{"compound": "GeSb2Se4", "system": "neutral Sb vacancy (site 1 of 2) in a sheet, 28-atom supercell", "method": "r2SCAN+rVV10", "remark": "doubtful", "work function Φ [eV]": 5.53}